Simulation summary

compound  symmetry  system  experiment  theory  result
MoMnAl  I4mm, tetragonal  -  -  r2SCAN  density 7.375 g/cm³; mean distance to the nearest neighbour 2.510 Å; lattice constant a 2.956 Å; lattice constant c 9.167 Å; mean distance from the Mo site to its 13 nearest neighbours 2.730 Å
CaScRh2  P4/mmm  -  -  r2SCAN  density 6.696 g/cm³; mean distance to the nearest neighbour 2.807 Å; lattice constant a 3.256 Å; lattice constant c 6.803 Å; mean distance from the Sc site to its 8 nearest neighbours 2.747 Å
Mo2RuAg  P4mm, tetragonal  -  -  r2SCAN  density 10.58 g/cm³; mean distance to the nearest neighbour 2.682 Å; lattice constant a 3.204 Å; lattice constant c 6.129 Å; mean distance from the Ag site to its 14 nearest neighbours 2.969 Å
Re3S5Te  Cm  -  -  r²SCAN+D3(BJ)  density 8.288 g/cm³; mean distance to the nearest neighbour 2.412 Å; lattice constant a 5.559 Å; lattice constant b 9.629 Å; lattice constant c 6.561 Å; β of the conventional cell 105.0 °
InHAt2  P63/mmc, hexagonal  -  -  rVV10  density 7.647 g/cm³; mean distance to the nearest neighbour 2.895 Å; lattice constant a 3.783 Å; lattice constant c 18.78 Å; mean distance from the In site to its 3 nearest neighbours 2.184 Å
Hf2In2N  R-3m  -  -  r2SCAN  density 10.70 g/cm³; mean distance to the nearest neighbour 2.486 Å; lattice constant a 3.249 Å; lattice constant c 30.59 Å; mean distance from the Hf site to its 3 nearest neighbours 2.251 Å
NbO-type tungsten mononitride  -  (001) in-plane biaxial strain of -1%  unstrained WN (phase not stated): density = 15940 kg/m³  r2SCAN  density 14.53 g/cm³; mean distance to the nearest neighbour 2.030 Å; shortest distance from W to its first shell of neighbours 2.030 Å; longest distance from W to its first shell of neighbours 2.057 Å; strain normal to the (001) plane 0.350 %
ordered Ta0.25Nb0.75C  Pm-3m, cubic  -  -  r2SCAN  density 9.394 g/cm³; mean distance to the nearest neighbour 2.239 Å; lattice constant a 4.477 Å; mean distance from the Ta site to its 6 nearest neighbours 2.239 Å